Calculated properties

pristine W(110), Si atom (bonded to 4 F, and to W of the surface) of intact adsorbed SiF4, areal coverage of 0.88 per square nanometer by r²SCAN on r²SCAN+rVV10 geometries (remark: partly dissociated, with a bond stretched by over 18%; at best metastable, as a reacted form is lower) => ground-state QTAIM charge of Si 2.13 e, atoms-in-molecules (AIM) charge on Si with the core vacancy present and its charge counted 2.01 e, core-hole-induced increase in the adsorbate's Bader electron count (overestimates CT) 0.86
Cl interstitial in amorphous In-Ga-Zn-O (In:Ga:Zn = 1:3:6), site-averaged, Fermi level at the conduction band minimum (n-type limit), ½Cl2 reference by HISS (remark: a learned potential made the glass; not checked against measurements) => ΔE_f (charge -1) -1.68 eV
the gas-phase dissociative ionization e⁻ + BBr3(thf) → BBr2(thf) + Br⁺ + 2 e⁻, thf: tetrahydrofuran by r²SCAN-D4//ωB97X-D3(BJ) (remark: not checked against measurements) => reaction threshold energy from thermochemistry at 0 K 15.79 eV
Al1 N1 (P6_3mc, hexagonal), inversion boundary (IDB* model) with (10-10) boundary plane, free-hole density of 2×10²⁰ /cm³ by LDA on r²SCAN geometries (remark: not checked against measurements) => fault energy per unit area 262 mJ/m²
vitreous SiO2, one CO molecule, diffusion bottleneck in a single cell, Si7O7 ring, centred 2.22 Å from the closest atom of the pristine glass, closest O···O contact 2.55 Å by r²SCAN+rVV10 (remark: a learned potential made the glass) => length of the diffusive jump over the energy barrier 5.1 Å, largest net atomic displacement in the glass network on barrier crossing 0.1 Å, single-hop migration barrier from the shallower site (coarser settings) 0.58 eV, energy barrier for that single jump from its lower-energy side at coarser settings 0.87 eV
free pair of neutral scandium and gallium atoms, pair energy minus the sum of the isolated-atom energies, lowest state found by scalar-relativistic Hartree-Fock (remark: not checked against measurements) => interaction potential at an internuclear distance of 0.5 Å 1168.4 eV, interaction potential at an internuclear distance of 0.6 Å 624.3 eV, interaction potential at an internuclear distance of 0.7 Å 365.3 eV, interaction potential at an internuclear distance of 0.8 Å 230.1 eV, interaction potential at an internuclear distance of 0.9 Å 151.2 eV, interaction potential at an internuclear distance of 1 Å 101.1 eV
(111)-oriented silicon with hydrogen surface termination outside the reaction site, band of the antisymmetric P-H stretch of PH2 bonded to Si (one mode per cell) at the reacting site after the step PH3(g) → PH2* + H* (at two neighbouring top atoms (bare Si and bare Si)), cell area 1.2 nm² by r²SCAN+rVV10 (remark: the product may have lower forms) => average length of the stretching bonds 1.423 Å, Cartesian harmonic force constant k coupling the two atoms along their bond 19.6 eV/Å²
gallium zinc oxide (amorphous, 1 Ga per 2 Zn), O atom (bonded to 4 Zn; 3.33 Å from the defect) at an O vacancy holding one H (charge -1; as H on metal; the missing O was bonded to 4 Zn; nearest metals Zn at 1.6 Å, Zn at 1.8 Å, Zn at 1.9 Å, Zn at 2.1 Å and Zn at 2.9 Å) by HSE06 on r²SCAN geometries (remark: such values missed their lab check; a learned potential made the glass; it may ionize in a larger cell; metals trap two of the electrons, and in HSE06 such forms are almost never as stable as charge +1) => ¹⁷O quadrupolar coupling constant C_Q 1.86 MHz
the reaction IrF3* → IrF2* + F* on Al/Ir-terminated IrAl(110) by harmonic transition-state theory on RPBE//rev-vdW-DF2 (remark: further bonds break past the saddle) => decadic logarithm of the forward rate coefficient in s⁻¹ at 200 °C 9.0, decadic logarithm of the forward rate coefficient in s⁻¹ at 300 °C 9.9, decadic logarithm of the forward rate coefficient in s⁻¹ at 400 °C 10.5, log10 of the reverse rate coefficient in s⁻¹ per surface site at 300 °C, for unit coverages of the reacting species 9.0
formation of Si(NH2)(OSiH3)3 and H2 from NH3 and SiH(OSiH3)3 in aqueous solution, in pure water, 1 M undissociated molecules, continuum solvation only by LC-ωPBE-D3(BJ)/SMD//B3LYP-D4 (remark: checked against only a few measurements) => reaction Gibbs energy Δ_rG at 25 °C -41.0 kJ mol⁻¹
Hf5 Ni1 Sb3 (P6_3/mcm, hexagonal), structure optimized with r2SCAN by LAK + Boltzmann transport with a constant relaxation time (remark: the same calculation in r2SCAN missed its lab check on Hall coefficients for a constant mean free path; the mean Hall coefficient's sign depends on the scattering that is assumed; so anisotropic that a polycrystal's value can lie far from the mean) => ordinary R_H (B ∥ a, B → 0, 295 K) 1.14 ×10⁻¹⁰ m³/C, normal Hall coefficient at 295 K in a weak magnetic field parallel to c (negative for n-type conduction) -13.0 ×10⁻¹⁰ m³/C, 295 K ordinary Hall coeff. (low field, avg. over directions, − for electrons, + for holes) -3.58 ×10⁻¹⁰ m³/C
tetragonal (P42/nmc) HfO2 with In on 12.5% of the cation sites and compensating vacancies on 3.12% of the O sites, stress-free, one quasi-random Hf28In4O62 cell by r²SCAN+rVV10 (remark: not checked against measurements; the tetragonal cell is distorted, and is tetragonal only on average; the cell is held, and may deform if free) => average ion-clamped dielectric constant ε_∞ 4.70
tetragonal BaTiO3(001) thin film (space group P4mm) with platinum (001) top and bottom electrodes shorted together, 17 cation planes thick, ending in BaO, at -3% biaxial strain, fcc Pt strained to fit the film, single domain, at the interface that the polarization points away from by r²SCAN+rVV10 (remark: not checked against measurements; an interface reacted) => vertical distance between the outermost film cations and the electrode's surface plane 2.78 Å, first-layer buckling of the electrode 0.43 Å, net Bader charge on the half of the electrode adjacent to the interface 0.24 e/nm², mean Bader charge q_Bader of the film's outermost O -1.15 e, signed distance from the film's outermost cation plane to its outermost oxygen atom (outward positive) 0.52 Å
Al2 Ti1 (Cmmm, orthorhombic), complex of one Al atom on an Ti site and one Ti vacancy, axes labelled so that a is shorter than b by DFT-r2SCAN (remark: not checked against measurements; uses lower magnetic states in which it wasn't relaxed) => migration volume along a 4.2 Å^3, ν_0 (Vineyard), a-axis hop 50 THz, absolute value of the saddle-point imaginary phonon frequency for diffusion along a 3.6 THz
single Cu atom on unsupported pristine trigonal-prismatic (1H) monolayer MoS2 at 2% equibiaxial tensile strain by r²SCAN+rVV10 (remark: not checked against measurements) => cross-layer diffusion barrier starting at the landing site 3.22 eV
BaTiO3 perovskite, (001) film at +3% biaxial strain, space group Amm2 by r²SCAN+rVV10 (remark: not checked against measurements) => E(strained) − E(stress-free) 40.8 meV per formula unit, avg. in-plane stress (tensile +, compressive −) 3.5 GPa
low-density non-crystalline InGaZnO4 (mass density 4.75 g/cm³), O atom (bonded to 2 In and 1 Zn; 3.92 Å from the defect) at interstitial H (charge +1; as a hydroxyl; nearest metals Ga at 2.6 Å, In at 2.8 Å, Ga at 2.9 Å, Zn at 3.0 Å and Zn at 3.4 Å) by HSE06 on r²SCAN geometries (remark: such values missed their lab check; a learned potential made the glass) => ¹⁷O quadrupolar coupling constant C_Q 5.93 MHz
fcc Ir symmetric tilt Σ5 (210)/[001] GB with S solute, Γ = 1/0.83 atoms/nm² by DFT-PBEsol (remark: the same calculation in r2SCAN missed its lab check) => lowest segregation energy, referenced to a substitutional site in bulk Ir (negative values favour segregation) -1.91 eV
pre-reaction complex for the gas-phase abstraction reaction TiF4 + SiCl3 → TiF3 + SiCl3F, doublet state by ωB97X-D3(BJ) => entropy relative to the separated reactants at 298 K and 1 bar -131.6 J/(mol K), Hirshfeld fragment charge (first reactant) -0.11 e, net spin population (α − β) on the first reactant moiety 0.01
the reaction CHCO* → CHC* + O* on Ru(0001) precovered with 11.8 O per nm², 1.02 nm² cell by rev-vdW-DF2 (remark: this method missed its lab check on clean surfaces' barriers) => activation barrier for the back reaction starting from separately adsorbed products 1.73 eV, ΔE_TS relative to the clean surface (gas-phase reference for both) 2.59 eV
amorphous Si40O40N18C10H14 cell representing SiOCN with 11 at.% H, one CO molecule by r²SCAN on r²SCAN+rVV10 geometries (remark: not checked against measurements; the glass is a bond-switching model; for the intact gas, which may also react with the glass; in some cells the barrier is only a lower bound for its path) => median E_a for permeation (highest transition state on the easiest route through the glass vs. the free gas, n = 5 cells) 0.95 eV, median E_a for diffusion (highest transition state on the easiest route through the glass vs. the most stable site, n = 5 cells) 1.07 eV
third intermediate in the aqueous cleavage of the Si-N bond of Si(NH2)3-N(CH3)SiH3 (a cluster model of SiCN) by HF, 3 further explicit waters, etchant at 1 mol/L, associative path; at this point: adduct by B3LYP-D4/C-PCM => d(Si–N) for the bond to the leaving group 2.105 Å, internuclear separation R(Si–F) of the new bond 1.718 Å, angle subtended at the central atom by the added group and the leaving group 177 deg
Y-doped m-ZrO2 (P21/c), 6.25 cat% Y, with 1.56% compensating O vacancies, polar-phase (001) in-plane lattice, ε_∥ = -1%, this phase in its lowest-energy epitaxial orientation, single quasirandom Zr30Y2O63 supercell by r²SCAN+rVV10 => ⟨Z*⟩ of Y 3.94 e, ⟨Z*⟩ of Zr 5.27 e, ⟨Z*⟩ of O -2.63 e
a-Si3N4 surface at coverages of 4.3 nm⁻² for NH2 and 4.3 nm⁻² for NH, C atom (bonded to 2 H and 2 C; one of 2 alike) of intact adsorbed BuNH2, areal coverage of 0.86 per square nanometer by r²SCAN ΔSCF on r²SCAN+rVV10 geometries (remark: its lab check passed, but had no case like this; one small patch, and a learned potential made the glass; the surface is metastable, as it has a lower form; a bond of the surface opens) => C 1s core-electron binding energy (CEBE) from the adsorbate-free substrate's vacuum level on a scale anchored to one measured line 290.07 eV
gas-phase oxidative addition Mo(CH2CHCH2)Cp(CO) + SiH2Cl2 → MoH(CH2CHCH2)(SiHCl2)Cp(CO) by transition-state theory with Eckart tunneling on ωB97M-V//ωB97X-D3(BJ) (remark: this method missed its lab check on rates; may be far slower at low pressure) => decadic logarithm of the reaction rate constant in cm³ per molecule per second at 100 °C in the high-pressure limit -17.0, decadic logarithm of the reaction rate constant in cm³ per molecule per second at 200 °C in the high-pressure limit -16.7, decadic logarithm of the reaction rate constant in cm³ per molecule per second at 300 °C in the high-pressure limit -16.5, decadic logarithm of the reaction rate constant in cm³ per molecule per second at 400 °C in the high-pressure limit -16.3
gaseous TaF3(NH2), name: amidotrifluorotantalum by PBE0-D3(BJ)//ωB97X-D3(BJ) (remark: not checked against measurements) => vertical ionization potential 7.94 eV, IE_ad 6.75 eV, EA (vertical) 0.32 eV, EA (adiabatic) 1.24 eV, anion vertical electron detachment energy (VEDE) 1.73 eV
gas-phase reaction VOCl3 → VOCl2 + Cl by a collision-limit estimate on PBE0-D3(BJ) (remark: not checked against measurements) => upper bound on log10(k∞/s⁻¹) at 200 °C -17.0, upper bound on log10(k∞/s⁻¹) at 300 °C -11.0, upper bound on log10(k∞/s⁻¹) at 400 °C -6.8
a-TiO2 slab with 4.1 surface OH per nm², reaction O-H* + Hf(MeCp)2Me2 → O-Hf(MeCp)2Me* + CH4 (Hf(MeCp)2Me2 = dimethylbis(methylcyclopentadienyl)hafnium), A = 1.46 nm², P = 10 Pa by transition-state theory on HSE06-D3(BJ)//r²SCAN+rVV10 (remark: r2SCAN+rVV10 missed its lab check on sticking probabilities; one patch of a glass that a learned potential made) => log10 of the net turnover frequency in s⁻¹ at 150 °C, neglecting competing reactions 4.1, log10 of the net turnover frequency in s⁻¹ at 250 °C, neglecting competing reactions 4.1, log10 of the net turnover frequency in s⁻¹ at 350 °C, neglecting competing reactions 4.0, log10 of the net turnover frequency in s⁻¹ at 450 °C, neglecting competing reactions 4.0
clean Si(001)-2×1 having a lone tin atom in the subsurface position just under the site, reaction GeH4(g) → GeH3* + H* (dissociative adsorption) at the two atoms of one dimer (bare Si and bare Si), 2.36 nm² surface cell by HSE06-D3(BJ)//r²SCAN+rVV10 (remark: r2SCAN+rVV10 missed its lab check on barriers) => activation energy from the adsorbed state 0.30 eV, apparent activation energy (TS relative to the separated reactants) -0.19 eV, reverse activation barrier E_a(rev) 2.25 eV
gallium zinc oxide (amorphous, 2 Ga per 1 Zn), O atom (bonded to 2 Ga and 1 Zn; 3.65 Å from the defect) at interstitial H (charge -1; as a hydroxyl; nearest metals Zn at 2.6 Å, Zn at 2.6 Å, Zn at 2.6 Å, Zn at 2.7 Å and Zn at 2.7 Å) by DFT-r2SCAN (remark: not checked against measurements; a learned potential made the glass; metals trap two of the electrons, and in HSE06 such forms are almost never as stable as charge +1; includes a lasting rearrangement of the glass; without the cell's charged background, about 0.2 eV higher per unit of positive charge; with the core hole its sign may differ) => O 1s BE shift (initial state only) vs. mean O BE of the defect-free film 0.28 eV, ΔE_B(O 1s, initial state) with respect to the same site in the defect-free cell 0.09 eV
gaseous Rh(MeCp), name: (methylcyclopentadienyl)rhodium by B2GP-PLYP-D3(BJ)//ωB97X-D3(BJ) (remark: not checked against measurements; spin-contaminated) => vertical ionization potential 6.54 eV
wurtzite AlN co-doped with In (16.7% of cation sites) and Y (16.7% of cation sites), zero stress, one Al32In8Y8N48 special quasirandom structure (SQS), single-domain by DFT-HSE06 (remark: not checked against measurements) => stiffness matrix element C11 289 GPa, stiffness matrix element C12 131 GPa, stiffness matrix element C13 114 GPa, stiffness matrix element C33 275 GPa, stiffness matrix element C44 84 GPa